ωB97X-D3(BJ) run on gaseous Co(SiH3)(CO)3, name: tricarbonyl(silyl)cobalt finished: widest angle at cobalt between Co–C and Co–Si bonds = 154 deg